{"formula": "PtCoNi2", "sg": "No. 160", "case": "on the lattice of PtPdNi2", "xc": "PBE", "mean nearest-neighbor separation [Å]": 2.584, "mean Co-site bond distance (CN = 12) [Å]": 2.663}
{"formula": "As2AlB3N6", "sg": "No. 156", "xc": "r2SCAN+D4", "electronic density of states near the Fermi level (within about 0.4 eV) [states/eV per atom]": 0.172}
{"formula": "Cd3ZnS4", "sg": "No. 215", "case": "-1% biaxial strain in the (001) plane", "xc": "PBEsol", "remark": "doubtful", "mean electronic dielectric constant ε∞": 6.360}
{"formula": "Pb3N2P2", "sg": "Pm", "xc": "r2SCAN", "electronic density of states near the Fermi level (within about 0.4 eV) [states/eV per atom]": 0.240}
{"formula": "GeNbAsO6", "sg": "No. 149", "xc": "PBE", "ΔHf [eV per atom]": -1.7}
{"formula": "C15 SrAl2", "xc": "PBEsol+D3(BJ)", "electronic density of states near the Fermi level (within about 0.2 eV) [states/eV per atom]": 0.490, "Hill shear modulus [GPa]": 43.91, "Young's modulus E in the Hill approximation [GPa]": 104.7, "second-order elastic constant C11 [GPa]": 111.8, "second-order elastic constant C12 [GPa]": 29.16, "second-order elastic constant C44 [GPa]": 45.72}
{"formula": "Cu3CoNi2P3", "sg": "No. 38", "case": "-1% biaxial strain in the (010) plane", "xc": "PBE+rVV10L", "remark": "doubtful: it includes the strain energy of another functional's geometry", "elastic strain energy [meV atom⁻¹]": 0.622}
{"formula": "MoTiN2", "sg": "No. 187", "xc": "LDA", "volume per atom [Å3/atom]": 9}
{"formula": "WS2", "sg": "P63/mmc", "case": "+3.6% biaxial strain in the (0001) plane", "xc": "PBE", "me* [mₑ]": 0.41}
{"formula": "WTiCSi", "sg": "No. 160", "xc": "PET-OMAD-S (machine-learned potential)", "ΔHf [eV per atom]": -0.5}
{"formula": "CuIn2SnO6", "sg": "No. 187", "case": "at 20 GPa", "xc": "PBEsol", "net magnetization [Bohr magnetons per atom]": 0.1}
{"formula": "Mo2RhPt", "sg": "No. 25", "case": "-0.8% biaxial strain in the (100) plane", "xc": "MACE-MPA-0 (machine-learned potential)", "elastic strain energy [meV atom⁻¹]": 2.492, "average in-plane stress (σxx + σyy)/2 (tensile > 0) [GPa]": -3.342}